Computed values

formula & symmetry & case & functional & remark & result \\
\hline
Zr4TiN5 & I4/m & (110) surface, 20.1 Å film & r2SCAN+SOC & - & work function 2.3 eV \\
CsCu$_4$S$_3$ & P4/mmm & neutral Cu monovacancy, 32-atom supercell, referenced to the pure elements & r²SCAN & - & formation energy 0.3 eV \\
Sb$_5$Se$_8$ & F$\bar{4}$3m & (001) slab, thickness t = 5.8 Å & HSEsol & doubtful: it includes the strain energy of another functional's geometry & surface energy 0.1 J/m2 \\
SrAu4Zn6 & P-6m2 & neutral Zn vacancy (11-fold site), 33-atom cell, from the pure elements & r²SCAN & - & formation energy 0.8 eV \\
Ga$_3$As$_2$Sb & P31m & (10$\bar{1}$0) slab, thickness t = 12.3 Å & LDA & - & calculated smallest direct gap 0.727 eV \\
PdPtSn$_2$S$_8$ & P$\bar{1}$ & - & GLLB-SC & - & electron effective mass 0.62 m_e \\
ordered Sc$_{0.5}$Al$_{0.5}$N & Pm & neutral Al monovacancy (site 3 of 4), 32-atom supercell, referenced to the pure elements & r2SCAN+rVV10 & doubtful: it includes the strain energy of another functional's geometry & formation energy 8.8 eV \\
FeGeO3 clinopyroxene & C2/c & (110) surface, 13.0 Å film & PET-OMat-S (machine-learned potential) & - & surface energy 0.7 J/m2 \\
Ca$_4$ZrPd$_5$ & P4/mmm & (101) slab, thickness t = 10.1 Å & r2SCAN+D3(BJ)-ATM & - & surface energy 1.5 J/m2 \\
BaZrAs2O8 & P-3 & Ti substituting for As, 1 in 6 & r²SCAN & - & substitution energy -2.7 eV \\
ScCoH$_3$ & Cmcm & neutral H monovacancy (4-fold site), 40-atom supercell, referenced to the pure elements & MACE-MPA-0 (machine-learned potential) & - & formation energy 0.8 eV \\
CsNa$_2$Bi & Pmmn & neutral Cs monovacancy, 32-atom supercell, referenced to the pure elements & optB88-vdW & doubtful: it includes the strain energy of another functional's geometry & formation energy 1.8 eV \\